Computed values

cubic PbTe (100) on top of tetragonal GeO2 (100)
functional: r²SCAN+rVV10
work per unit area to separate the interface into two free surfaces: 0.43 J/m2
shortest nearest-neighbor distance across the interface: 2.75 Å
interface dipole barrier: -0.79 eV

Fm-3m ZrO2(111) on P-421m BaS3(100)
functional: r²SCAN+rVV10
work per unit area to separate the interface into two free surfaces: 0.60 J/m2
shortest nearest-neighbor distance across the interface: 2.43 Å
interface dipole barrier: -0.06 eV

I4/m Nb4N5(001) on Pm-3m ScAl3(111)
functional: r²SCAN+rVV10
work per unit area to separate the interface into two free surfaces: 1.76 J/m2
shortest nearest-neighbor distance across the interface: 1.96 Å
work function difference (Nb4N5 minus ScAl3): -1.24 eV

hexagonal YCuO2 (11-20) on top of rhombohedral MoS2 (0001)
functional: r²SCAN+rVV10
work per unit area to separate the interface into two free surfaces: 0.50 J/m2
shortest nearest-neighbor distance across the interface: 2.78 Å
interface dipole barrier: -0.62 eV

cubic TaN (100) on top of stannite Cu2CdGeTe4 (001)
functional: r²SCAN+rVV10
remark: this method failed a lab check: work of separation
work per unit area to separate the interface into two free surfaces: 1.05 J/m2

CuTe homobilayer
functional: r²SCAN+rVV10
remark: this method failed a lab check: work of separation
energy per unit area required to separate the layers: 0.336 J/m2

P63/mmc La(0001) on Cmce FeSi2(110)
functional: r²SCAN+rVV10
remark: this method failed a lab check: work of separation
work per unit area to separate the interface into two free surfaces: 3.74 J/m2

Pt (111)/polar orthorhombic hafnia-structured ZrO2 (110) interface
functional: r²SCAN+rVV10
remark: this method failed a lab check: a work of adhesion's change between two substrates
reversible work per unit area to separate the interface into two free surfaces: 1.63 J/m2
work of adhesion Wad (at most 2γ_metal): 1.63 J/m2
contact angle (CA): 103 °

tetragonal Ta2B (101) on top of monoclinic Bi2Se3O10 (110)
functional: r²SCAN+rVV10
remark: this method failed a lab check: work of separation
work per unit area to separate the interface into two free surfaces: 4.06 J/m2

NaCl-type ThGe (100) on top of orthorhombic LaAsTe (101)
functional: r²SCAN+rVV10
remark: this method failed a lab check: work of separation
work per unit area to separate the interface into two free surfaces: 0.83 J/m2

tetragonal ZrO2 (100) on top of cubic LaAlO3 (110)
functional: r²SCAN+rVV10
work per unit area to separate the interface into two free surfaces: 2.27 J/m2
shortest nearest-neighbor distance across the interface: 2.07 Å
interface dipole barrier: -0.16 eV

tetragonal CoPt (100) on top of orthorhombic Ag2O3 (110)
functional: r²SCAN+rVV10
remark: this method failed a lab check: work of separation
work per unit area to separate the interface into two free surfaces: 4.71 J/m2

orthorhombic LiB3O5 (100) on top of rocksaline MgMoN2 (0001)
functional: r²SCAN+rVV10
work per unit area to separate the interface into two free surfaces: 2.11 J/m2
shortest nearest-neighbor distance across the interface: 1.43 Å
interface dipole barrier: -0.15 eV

tetragonal Zr3Si (110) on top of bcc W (110)
functional: r²SCAN+rVV10
work per unit area to separate the interface into two free surfaces: 4.69 J/m2
shortest nearest-neighbor distance across the interface: 2.45 Å
work function difference (Zr3Si minus W): -1.39 eV

orthorhombic PbCl2 (001) on top of orthorhombic GeSe (100)
functional: r²SCAN+rVV10
work per unit area to separate the interface into two free surfaces: 0.30 J/m2
shortest nearest-neighbor distance across the interface: 3.31 Å
interface dipole barrier: 0.01 eV

tetragonal Ti2N (210) on top of monoclinic La2Si2O7 (001)
functional: r²SCAN+rVV10
remark: this method failed a lab check: work of separation
work per unit area to separate the interface into two free surfaces: 1.60 J/m2

cubic GaP (110) on top of cubic Ge (110), lattice match 3
functional: r²SCAN+rVV10
reversible work per unit area to separate the interface into two free surfaces: 1.68 J/m2
distance between the closest film and substrate atoms: 2.39 Å
interface dipole potential step: 0.19 eV

cubic ZnSe (110) on top of hexagonal CaIn2P2 (10-10)
functional: r²SCAN+rVV10
work per unit area to separate the interface into two free surfaces: 0.62 J/m2
shortest nearest-neighbor distance across the interface: 2.32 Å
interface dipole barrier: 0.96 eV

C15 PrMg2 (110) on top of cubic FeNi3 (110)
functional: r²SCAN+rVV10
work per unit area to separate the interface into two free surfaces: 3.39 J/m2
shortest nearest-neighbor distance across the interface: 2.47 Å
work function difference (PrMg2 minus FeNi3): -1.20 eV

Ia-3 Gd2O3(110) on F-43m InP(110)
functional: r²SCAN+rVV10
work per unit area to separate the interface into two free surfaces: 0.77 J/m2
shortest nearest-neighbor distance across the interface: 2.13 Å
interface dipole barrier: -1.90 eV

orthorhombic SrCaSi (100) on top of cubic GaN (110)
functional: r²SCAN+rVV10
work per unit area to separate the interface into two free surfaces: 1.56 J/m2
shortest nearest-neighbor distance across the interface: 2.22 Å
interface dipole barrier: -2.51 eV

tetragonal Ti5Si4 (100) on top of monoclinic CuNbO3 (110)
functional: r²SCAN+rVV10
remark: this method failed a lab check: work of separation
work per unit area to separate the interface into two free surfaces: 2.80 J/m2

Fddd TiSi2(001) on I4mm Pb2ZrTiO6(110) [perovskite (100)]
functional: r²SCAN+rVV10
remark: this method failed a lab check: work of separation
work per unit area to separate the interface into two free surfaces: 1.62 J/m2

orthorhombic BiTi8O7 (010) on top of cubic NdSe (100)
functional: r²SCAN+rVV10
work per unit area to separate the interface into two free surfaces: 1.35 J/m2
shortest nearest-neighbor distance across the interface: 2.33 Å
work function difference (BiTi8O7 minus NdSe): 1.84 eV

Fm-3m Pb(110) on R-3m PdCoO2(01-12)
functional: r²SCAN+rVV10
work per unit area to separate the interface into two free surfaces: 1.23 J/m2
shortest nearest-neighbor distance across the interface: 2.39 Å
work function difference (Pb minus PdCoO2): -1.23 eV

cubic SnTe (100) on top of HfO2 (001) (Pbca)
functional: r²SCAN+rVV10
work per unit area to separate the interface into two free surfaces: 0.63 J/m2
shortest nearest-neighbor distance across the interface: 2.23 Å
interface dipole barrier: -0.43 eV

Ag (111)/Pt2Si (100) interface
functional: r²SCAN+rVV10
reversible work per unit area to separate the interface into two free surfaces: 2.35 J/m2
work of adhesion Wad (at most 2γ_metal): 2.35 J/m2
contact angle (CA): 26 °
metal–substrate distance: 2.31 Å

hexagonal ZrNi3 (0001) on top of C15 NdPt2 (111)
functional: r²SCAN+rVV10
work per unit area to separate the interface into two free surfaces: 3.64 J/m2
shortest nearest-neighbor distance across the interface: 2.56 Å
work function difference (ZrNi3 minus NdPt2): 0.62 eV

cubic LaS (100) on top of rhombohedral Pt2Te3 (0001)
functional: r²SCAN+rVV10
work per unit area to separate the interface into two free surfaces: 1.01 J/m2
shortest nearest-neighbor distance across the interface: 3.21 Å
work function difference (LaS minus Pt2Te3): -2.66 eV

rhombohedral KLaS2 (0001) on top of rhombohedral Ga2O3 (0001)
functional: r²SCAN+rVV10
work per unit area to separate the interface into two free surfaces: 0.67 J/m2
shortest nearest-neighbor distance across the interface: 2.38 Å
interface dipole barrier: -2.74 eV

cubic AlP (110) on top of tetragonal Ga2AsP (100) [zincblende (110)]
functional: r²SCAN+rVV10
reversible work per unit area to separate the interface into two free surfaces: 2.18 J/m2
distance between the closest film and substrate atoms: 2.36 Å
interface dipole potential step: -0.11 eV

tetragonal Ni3P (110) on top of orthorhombic TiSi (110)
functional: r²SCAN+rVV10
work per unit area to separate the interface into two free surfaces: 2.93 J/m2
shortest nearest-neighbor distance across the interface: 2.23 Å
work function difference (Ni3P minus TiSi): 0.77 eV